Computed values

compound  symmetry  system  functional  typical spacing from one zinc atom to the closest other zinc atom [Å]  typical shortest Zn–Sc distance for each Zn atom [Å]  typical shortest Zn–Al distance for each Zn atom [Å]  typical spacing from one scandium atom to the closest other scandium atom [Å]  typical shortest Sc–Al distance for each Sc atom [Å]  typical spacing from one aluminum atom to the closest other aluminum atom [Å]
Al3Sc (scandium trialuminide)  Pm-3m  random substitution of aluminum by zinc, 4% of Al sites, equivalent to 2.9 per 100 total lattice sites  GGA-PBEsol  5.19  2.89  2.85  4.06  2.87  2.87